Simulation summary

rev-vdW-DF2//r2SCAN+rVV10 gives the reaction O-H* + HfCpCl3 → O-Hf(C5H5)Cl2* + HCl (HfCpCl3 = trichloro(cyclopentadienyl)hafnium) at a full inhibitor layer of aniline (bound by aniline + OH* → C6H6N* + H2O; 4.2 per nm²), less one molecule per cell, on amorphous HfO$_2$ with 6.7 OH/nm² (1.19 nm² supercell) (remark: not checked against measurements; one patch of a glass that a learned potential made; other bonds change too) a reaction energy (from the separated reactants to the separated products) of 0.59 eV.